Computed values

[harmonic transition-state theory on rev-vdW-DF2] *HCOOH → *CHOH + *O on CO*-precovered Mo(110), 10.7 CO* nm⁻², lateral cell area: 1.12 nm² (remark: this method missed its lab check on clean surfaces' barriers; any barrier to entering the layer is left out): log10 of the reactive sticking probability at 300 °C, assuming no blocking by the layer = -5.7
[harmonic transition-state theory on RPBE//rev-vdW-DF2] decomposition of *HCOOH to *HCO and *OH on C2H5-modified Ru(10-15) (C2H5 coverage 5.9 nm⁻²), lateral cell area: 1.35 nm² (remark: the layer has a lower arrangement that the search missed; the barrier may be too high, as the path starts above the reactants' lowest state; the layer rearranges into a higher form than its reference, and a lower one may exist; the search may have missed a lower arrangement of the layer; any barrier to entering the layer is left out): log10 of the reactive sticking probability at 300 °C, assuming no blocking by the layer = -20.6
[harmonic transition-state theory on rev-vdW-DF2] *CH3CH2I → *C2H5 + *I on PF3*-precovered Rh(111), 3.0 PF3* nm⁻², lateral cell area: 1.01 nm² (remark: this method missed its lab check on clean surfaces' barriers; any barrier to entering the layer is left out): log10 of the reactive sticking probability at 300 °C, assuming no blocking by the layer = 0.0
[harmonic transition-state theory on rev-vdW-DF2] reaction Ir(MeCp)(cod)* → Ir(cyclo[CCH2CH2CHCHCH2CH2CH])(MeCp)* + H* on Ir(111) precovered with 3.7 N per nm², 1.61 nm² cell, cod: 1,5-cyclooctadiene (remark: this method missed its lab check on clean surfaces' barriers; any barrier to entering the layer is left out): log10 of the reactive sticking probability at 300 °C, assuming no blocking by the layer = 0.0
[harmonic transition-state theory on r2SCAN+rVV10//rev-vdW-DF2] Si2Cl6(ads) → SiCl2SiCl3(ads) + Cl(ads) on Si-terminated CoSi2(111), CH2CHCH2-precovered at 5.4 nm⁻², lateral cell area: 1.12 nm² (remark: the same calculation in rev-vdW-DF2 missed its lab check on clean surfaces' barriers; the barrier may be too high, as the path starts above the reactants' lowest state; the surface itself rearranges; the layer rearranges into a higher form than its reference, and a lower one may exist; the barrier may be too low, as DFT didn't follow the whole path; may be too fast, as any rise to the separated fragments isn't counted): log10 of the reactive sticking probability at 300 °C, assuming no blocking by the layer = -13.0
[harmonic transition-state theory on RPBE//rev-vdW-DF2] decomposition of adsorbed AlH(CH3)2 to adsorbed Al(CH3)2 and adsorbed H on aluminum-terminated θ-CuAl2(001) with 9.6 preadsorbed chlorine atoms per square nanometer, lateral cell area: 1.46 nm² (remark: the layer has a lower arrangement that the search missed; the surface itself rearranges; the layer rearranges into a higher form than its reference, and a lower one may exist; may include a further rebuilding of the surface; any barrier to entering the layer is left out): log10 of the reactive sticking probability at 300 °C, assuming no blocking by the layer = -5.0
[harmonic transition-state theory on RPBE//rev-vdW-DF2] reaction Sc(acac)3* → Sc(acac)2* + acac* on Al/Sc-terminated Al3Sc(111) precovered with 2.5 CH3CH(CH2)CH3 per nm², 2.03 nm² cell, acac: acetylacetonate (remark: the layer rearranges into a higher form than its reference, and a lower one may exist; no saddle, and the path may rise further; may be too fast, as any rise to the separated fragments isn't counted): log10 of the reactive sticking probability at 300 °C, assuming no blocking by the layer = -49.9
[harmonic transition-state theory on rev-vdW-DF2] dissociation of adsorbed SiHCl3 into adsorbed SiCl3 and H on the Si-terminated C54-TiSi2(111) surface precovered with 4.4 CH3CH(CH3)O/nm², lateral cell area: 1.36 nm² (remark: this method missed its lab check on clean surfaces' barriers; the layer has a lower arrangement that the search missed; the barrier may be too high, as the path starts above the reactants' lowest state; the surface itself rearranges; counts from the reactant's rearranged layer; the top may be too high, as its layer is in a higher form than the reactant's; the search may have missed a lower arrangement of the layer; the barrier may be too low, as DFT didn't follow the whole path; may be too fast, as any rise to the separated fragments isn't counted): log10 of the reactive sticking probability at 300 °C, assuming no blocking by the layer = -14.9
[harmonic transition-state theory on optB88-vdW//rev-vdW-DF2] reaction Si2H6* → 2 SiH3* on Si-terminated NbSi2(10-12) precovered with 5.2 I per nm², lateral cell area: 1.53 nm² (remark: the same calculation in rev-vdW-DF2 missed its lab check on clean surfaces' barriers; the layer rearranges into a higher form than its reference, and a lower one may exist; any barrier to entering the layer is left out; no saddle, and the path may rise further): log10 of the reactive sticking probability at 300 °C, assuming no blocking by the layer = -14.9
[harmonic transition-state theory on optB88-vdW//rev-vdW-DF2] reaction Al(CH3)2Cl* → Al(CH3)Cl* + CH3* on Al-terminated RuAl(100) precovered with 2.5 acac per nm², 1.61 nm² cell, acac: acetylacetonate (remark: the same calculation in rev-vdW-DF2 missed its lab check on clean surfaces' barriers; the saddle has no imaginary mode on a rigid slab; any barrier to entering the layer is left out; may be too fast, as any rise to the separated fragments isn't counted): log10 of the reactive sticking probability at 300 °C, assuming no blocking by the layer = -0.1